Simulation summary

With GGA-PBEsol, we obtain for the band of the Mo-Cl stretch of Cl bonded to Mo (one mode per cell) at the reacting site after the step MoCl5 → MoCl4* + Cl* on bare monoclinic HfO2(-111) (1.3 nm² cell) (remark: such values missed their lab check in r2SCAN+rVV10; the product may have lower forms) a harmonic wavenumber of 419 cm-1.
With GGA-PBEsol, we obtain for rock-salt MgO with 2 Ge for Mg and 2 Mg vacancies in 16 formula units (lowest arrangement found, stress-free, space group P4mm, pseudocubic axes a ≤ b ≤ c) (remark: not checked against measurements; functionals disagree on whether it's polar; includes local shifts around the defects) a mean polar displacement of Mg along a of 0.011 Å, a mean polar displacement of Mg along b of 0.000 Å, a mean polar displacement of Mg along c of 0.000 Å and an ionic polarization from formal charges of 4.9 μC/cm².
With transition-state theory on r2SCAN+rVV10 with PBEsol's prefactor, we obtain for an isolated Pt adatom at the B-type step (triangular microfacet) on Zr(0001) (remark: this method missed its lab check on barriers; the slab's magnetism may be an artefact) a rate per path of hopping along the step's foot (25 °C) of 1.8e+09 s⁻¹, a rate per path of hopping along the step's foot (100 °C) of 6.8e+09 s⁻¹ and a rate per path of hopping along the step's foot (250 °C) of 3.1e+10 s⁻¹.
Calculations on a Li–Ga defect pair (Liᵢ–Ga_Si) in low quartz (silica) (charge -1, spin 1/2, about C1 symmetry, nucleus: Li with 4 O at 1.80 to 2.05 Å and 1 Si at 2.63 Å, part of the defect, 2.74 Å from the atom with the most spin) with PBEsol on HSE06 geometries (remark: this charge is never the stable one) yield an isotropic ⁷Li hyperfine coupling a of 3.06 MHz, an axial ⁷Li hyperfine coupling b (A∥ = a + 2b) of 0.79 MHz, a quadrupole coupling eQVzz/h of ⁷Li of -0.21 MHz and a net spin on the atom (in its Voronoi cell) of 0.006 electrons.
With LAK on r2SCAN geometries, we obtain for a Ga atom (with a share of the trapped electrons; neighbours O at 1.87, 1.93 and 1.98 Å; nearest metal Ga at 2.47 Å; 1.66 Å from the defect) at an O vacancy holding one H (charge -1; as H on metal; the missing O was bonded to 2 Ga and 2 Zn; nearest metals Ga at 1.1 Å, Ga at 1.7 Å, Zn at 2.3 Å, Zn at 2.4 Å and Zn at 3.5 Å) in Ga-Zn-O in the amorphous phase (Ga:Zn at. ratio 1:1) (remark: such values missed their lab check; a learned potential made the glass; metals trap two of the electrons) a quadrupole coupling C_Q of ⁷¹Ga of -22.5 MHz and a field-gradient asymmetry η of 0.49.
With BEEF-vdW on rev-vdW-DF2 geometries, we obtain for an ordered monolayer of the sulfonic acid C8H18O3S (R-SO3H → RSO3* + H*, R = octyl, H* on a surface anion) on unmodified GaN (10-10) surface (Γ = 2.43 molecules nm⁻², 2/cell) (remark: not checked against measurements) a reaction energy per molecule (from the uncoated surface and the gas, negative if favourable) of -4.00 eV.
Calculations on an O atom (neighbours Zn at 1.96 Å (which has 5 O), Zn at 2.06 Å (4 O), In at 2.17 Å (5 O), In at 2.31 Å (5 O)) in a-In–Ga–Zn–O with cation ratio In:Ga:Zn = 2:1:3 (no defects, quench #7) with r2SCAN ΔSCF (remark: not checked against measurements; a learned potential made the glass) yield a core-level O 1s binding-energy shift (relative to its element's mean in the defect-free film) of 0.17 eV.
With r2SCAN-D4/SMD//B3LYP-D4, we obtain for the aqueous cleavage of the W-O bond of WO2(OH)-OWO2OH (a cluster model of WO3) by F⁻ (3 further explicit waters, etchant at 1 mol/L, an alternative to the lowest path found, a path on which the metal first binds the new group) (remark: this method missed its lab check; the metal has fewer neighbors than in many solids, so may react far more easily than its film; the metal may hold too few waters; ωB97M-V's barriers on metals are below measured ones; forms with a further bridge, which can be much lower, were left out) a Gibbs energy barrier at 25 °C (largest rise from the reactants or any minimum reached first) of 42.2 kJ/mol.
With rev-vdW-DF2, we obtain for an ordered monolayer of the sulfonic acid C18H38O3S (R-SO3H → RSO3* + H*, R = octadecyl, H* on a surface anion) on bare α-Al2O3(1-102) (4.11 molecules per nm², 1 per cell) a number of gauche bonds in the tails of 0 per cell, a mean number of bonds to the surface of 2 per molecule and a mean bond length from the molecule's O to the surface's Al of 1.90 Å.
With PBEsol on r2SCAN geometries, we obtain for Cd migration by the vacancy mechanism in V2AlC (P63/mmc) (on Al's site, paired with a vacancy of Al) (remark: the same calculation in r2SCAN missed its lab check; diffusion in real samples may be far faster) an activation energy of diffusion with equilibrium vacancies (against bulk Al) of 3.71 eV.
Calculations on the aqueous half-reaction [TiOF4]²⁻ + H2O + H⁺ + e⁻ ⇌ [TiF4(OH)(H2O)]²⁻ with PBE0-D3(BJ)/SMD//B3LYP-D4 with 12 explicit outer waters (remark: the method's mean absolute error on like measurements is 0.19 V) yield a standard reduction potential vs SHE of -0.31 V.
Calculations on gaseous SiCl3(dmp) (name: trichloro(3-dimethylaminopropyl)silane) with binary-encounter-Bethe (BEB) theory on G0W0 levels//ωB97X-D3(BJ) (remark: this method missed its lab check) yield a peak total electron-impact ionization cross section of 30.0 Å².
With optB88-vdW//rev-vdW-DF2, we obtain for cyclo-[CH₂CH₂CH₂CHCH] on Al-terminated NiAl(100) (remark: the same calculation in rev-vdW-DF2 missed its lab check on binding energies) a harmonic free energy of adsorption at 10 Pa (200 °C) of -0.56 eV, a harmonic free energy of adsorption at 10 Pa (300 °C) of -0.29 eV and a harmonic free energy of adsorption at 10 Pa (400 °C) of -0.01 eV.
With HSE, we obtain for a N–Ga defect pair (NO–GaMg) in magnesium oxide (MgO) (energetically preferred configuration in each charge state) (remark: the pair may not be bound; not checked against measurements) a relaxation volume (charge +2, Fermi level at the valence band top) of 5.5 Å³ and a relaxation volume (charge +2, Fermi level at the conduction band bottom) of 26.2 Å³.
Calculations on one N atom replacing one O atom in a-InGaZnO₄ at a reduced density of 4.75 g/cm³ (O site originally coordinated by Ga (1.84 Å) and two In (2.04 and 2.11 Å)) with DD-PBE0 (remark: a learned potential made the glass; not checked against measurements, and a related check on crystals missed; a single hole may be bound too weakly; one site in one model) yield a transition level below conduction band (+1/0) of 1.01 eV and a transition level above valence band (+1/0) of 3.07 eV.
With PBE0-D3(BJ) on r2SCAN+rVV10 geometries, we obtain for one H2 molecule in glassy Y₂Si₂O₇ (at one cell's bottleneck, in a ring of 3 Y, 1 Si and 4 O atoms, centred 1.6 Å from the nearest atom of the undisturbed glass, closest contact H to O 1.75 Å) (remark: not checked against measurements; a learned potential made the glass; a lower path may be missing) a barrier to permeation (highest point of the easiest path through the glass, relative to the free gas) of 1.36 eV and a barrier to diffusion (highest point of the easiest path through the glass, relative to the lowest site) of 1.58 eV.
With optB86b-vdW on r2SCAN geometries, we obtain for dissolved Au in Ta2C (P-3m1) (rich limits set by the pure elements or spontaneous vacancies, ignoring other compounds) (remark: the same calculation in r2SCAN missed its lab check) an equilibrium activation energy of diffusion by Ta vacancies, from its most stable site (Ta-rich) of 7.41 eV and an equilibrium activation energy of diffusion by Ta vacancies, from its most stable site (C-rich) of 6.41 eV.
Calculations on an O atom (bonded to 3 In and 1 Zn; 3.34 Å from the defect) at an O vacancy (charge 0; the missing O was bonded to 3 In; nearest metals In at 1.9 Å, In at 2.0 Å, In at 2.5 Å, Zn at 3.0 Å and Zn at 3.1 Å) in In-Zn-O in the amorphous phase (In:Zn at. ratio 2:1) with HSE06 on r2SCAN geometries (remark: such values missed their lab check; a learned potential made the glass) yield a quadrupole coupling C_Q of ¹⁷O of 3.61 MHz.
Calculations on MoO₂(acac)2 adsorbed on Mo(110) precovered with 14.3 Zn per nm² (1.75 nm² cell, acac: acetylacetonate) with RPBE//rev-vdW-DF2 (remark: the same calculation in rev-vdW-DF2 missed its lab check on clean surfaces; an adsorbed state may be short-lived; it binds differently on the clean surface) yield a change in adsorption energy from the clean surface (positive if weaker) of 2.90 eV.
With rev-vdW-DF2, we obtain for a 4-atom rhenium nucleus on the surface of monolayer MoS₂ (most stable structure located, not reacted with the substrate) (remark: the same calculation in r2SCAN+rVV10 missed its lab check; the intact adatom is only metastable; rests on an intact structure that is metastable against reacting with the surface) a binding energy per atom against isolated adatoms (positive if bound) of 2.84 eV and an energy to detach one atom as an isolated adatom of 4.39 eV.
With HISS, we obtain for a vacant Ti site (VTi) in tetragonal strontium titanate (I4/mcm) (total magnetic moment 1 μB for q = -3 and 0 μB for q = -4) (remark: one charge is never the lowest (negative U); depends on the cell's size; may include a distortion of the host itself; such barriers missed their lab check, and real ones can be far lower) a classical capture barrier from the configuration-coordinate curves (electron capture at charge -3) of 0.19 eV.
With r2SCAN-D4/SMD//B3LYP-D4, we obtain for H₃PO₄ attack on a Zn(OH)(H₂O)₂-TeH cluster representing ZnTe with Zn–Te bond rupture in aqueous medium (3 added explicit waters, c(etchant) = 1 mol/L, via initial addition of the new group to the metal) (remark: this method missed its lab check; includes the metal's uptake of water; the metal may hold too few waters) a Gibbs energy of the reactant complex relative to the separated reactants (25 °C) of -47.7 kJ/mol, a Gibbs energy of the first transition state relative to the separated reactants (Zn-O forms, 25 °C) of -22.9 kJ/mol, a Gibbs energy of the intermediate relative to the separated reactants (with the bond whole and a new group other than water on the metal, 25 °C) of -61.4 kJ/mol, a Gibbs energy of the second transition state relative to the separated reactants (Zn-Te breaks, 25 °C) of -15.4 kJ/mol and a Gibbs energy of the product complex relative to the separated reactants (25 °C) of -29.9 kJ/mol.
Calculations on the reaction of Pt(acac)2 with BCl₃ in the gas phase to give Pt(acac)Cl and BCl₂OC(CH₃)(CHC(CH₃)(O)) (acac: acetylacetonate) with ωB97X-D3(BJ) yield a transition-state entropy at 298 K and 1 bar (relative to the separated reactants, singlet path, step 1 of 2) of -171.7 J/(mol K) and a zero-point contribution to the transition-state enthalpy (relative to the separated reactants, singlet path, step 1 of 2) of 2.2 kJ/mol.
With PBEsol ΔSCF on r2SCAN geometries, we obtain for a Zr–Hf defect pair (ZrY–HfY) in cubic yttrium oxide (charge 0, on the Y site with 6 O at 2.25 to 2.33 Å, atom: Zr with 5 O at 2.09 to 2.36 Å, part of the defect) (remark: such values missed their lab check, which had only other elements) a core-level Zr 3d binding-energy shift (relative to Zr on Y's site at charge +1) of -1.63 eV.
With HISS + one-dimensional multiphonon theory with HSE06 coupling, we obtain for Pd on Ti's site in rutile TiO2 (P42/mnm) (net spin 2 μB at charge +2 and 1 μB at charge +1) (remark: the same atoms are lower as another defect; depends on the cell's size; the host also self-traps holes; from an extrapolated curve; such values missed their lab check badly, and real capture can be far faster) a direct multiphonon capture cross-section at 300 K (hole capture at charge +1) of 2.8e-15 cm².
With r²SCAN, we obtain for the 84 O atoms in amorphous In-Ga-Zn oxide (In:Ga:Zn = 1:1:4) (defect-free, quenched sample 6) (remark: not checked against measurements; a learned potential made the glass) a mean initial-state O 1s binding-energy shift (of the 3 bonded to 1 In and 2 Zn, relative to the mean of all) of -0.31 eV, a mean initial-state O 1s binding-energy shift (of the 12 bonded to 1 In and 3 Zn, relative to the mean of all) of 0.02 eV and a mean initial-state O 1s binding-energy shift (of the 11 bonded to 4 Zn, relative to the mean of all) of 0.02 eV.
Calculations on an ordered monolayer of the thiol C6HF5S (R-SH → RS* + ½ H2, R = pentafluorophenyl) on (110) face of bare tantalum with BEEF-vdW on rev-vdW-DF2 geometries (remark: not checked against measurements; a small difference, which magnifies errors; at one density or more, a packing with broken molecules is lower, so the layer may not last) yield a reaction energy per added molecule (on going from 3.72 to 4.35 per nm², negative if favourable) of -2.1 eV.
With rev-vdW-DF2//r2SCAN+rVV10, we obtain for hexafluoroacetylacetone (enol) adsorbed on fluorinated rutile SnO2(110), with 4.7 terminal F and 4.7 bridging F per nm² (associative (non-dissociative) adsorption at 0.78 nm⁻²) (remark: not checked against measurements; the gap nearly closes, so it's sensitive to the cell and method; depends on the slab's thickness) an adsorption energy (negative if bound) of -0.46 eV.
Calculations on the step Ir(acac)(CO)₂* → Ir(CO)₂* + acac* on an Ir(211) slab carrying 7.7 preadsorbed NH per nm² (1.82 nm² cell, acac: acetylacetonate) with harmonic transition-state theory on r2SCAN+rVV10//rev-vdW-DF2 (remark: the same calculation in rev-vdW-DF2 missed its lab check on clean surfaces' barriers; may be too fast, as any rise to the separated fragments isn't counted) yield a log10 of the reaction probability per collision from the gas (300 °C, if the layer doesn't block it) of 0.0.
Calculations on Pt incorporated on the Si sublattice (PtSi) in 3C-silicon carbide (total magnetic moment 1 μB for q = +1 and 2 μB for q = 0) with r²SCAN (remark: the spin is unsure; such energies were too low in their lab check) yield a vertical emission energy if radiative (electron capture at charge +1) of 0.54 eV, a vertical photoionization energy (electron release from charge 0) of 1.06 eV, a vertical emission energy if radiative (hole capture at charge 0) of 0.67 eV and a vertical photoionization energy (hole release from charge +1) of 1.19 eV.
Calculations on Co incorporated on the In sublattice (CoIn) in bixbyite indium oxide (Ia-3) (at the In site with 6 O neighbors (average distance 2.18 Å), spin moment 4 μB in the 0 charge state and 3 μB in the -1 charge state) with r²SCAN (remark: the spin is unsure; a lower electronic state was found; one charge would lose its carrier to a band) yield a mass-weighted displacement ΔQ between the charge states (0/-1) of 1.28 amu^½ Å and a largest displacement of an atom between the charge states (0/-1) of 0.12 Å.
Calculations on Te on Sb's site in Al4Sb3As (P-43m) (an ordered alloy) with DD-RSH-CAM + a hydrogenic model with r2SCAN's band mass (remark: spin-orbit coupling matters here, and is left out; this method missed its lab check) yield a transition level above valence band (+1/0) of 1.45 eV and a transition level below conduction band (+1/0) of 0.02 eV.